First-principles data

[isotropic Eliashberg theory in r2SCAN] Tm3S4 (Cmmm): superconducting temperature by isotropic Eliashberg theory in r2SCAN = 0.0 K
[isotropic Eliashberg theory in r2SCAN] Hf2S (P6_3/mmc): superconducting temperature by isotropic Eliashberg theory in r2SCAN = 0.0 K